trigonal digallium monosulfide (Ga2S) (space group #164); r2SCAN+rVV10; formation energy per atom -0.3 eV/atom
ZnBe3Te4 (space group I-42m); r2SCAN; formation energy per atom -0.5 eV/atom
monoclinic Be5Te3Se2 (space group #5); r2SCAN+rVV10; formation energy per atom -0.6 eV/atom
zabuyelite (Li2CO3) (space group C2/c); HSE06; formation energy per atom -2.0 eV/atom; vs experimental value: formation enthalpy -1215.9 kJ/mol (298 K)
monoclinic tantalum dioxide fluoride (TaO2F) (space group #15); r2SCAN+U; formation energy per atom -3.2 eV/atom
Y5Sb4S (space group I4/m); r2SCAN; formation energy per atom -1.6 eV/atom
trigonal Cd5TeSe4 (space group #156); r2SCAN+rVV10; formation energy per atom -0.7 eV/atom
tetragonal Pt5GaP (space group #123); r2SCAN; formation energy per atom -0.5 eV/atom
Ca6Al7O16F (space group I-42d); r2SCAN; formation energy per atom -3.4 eV/atom
orthorhombic Ni3GeS (space group #26); PBEsol; formation energy per atom -0.4 eV/atom
trigonal Ge2Sb2Se5 (space group #164); r2SCAN+rVV10; formation energy per atom -0.2 eV/atom
rhombohedral La4SiO2 (space group #166); r2SCAN; formation energy per atom -1.8 eV/atom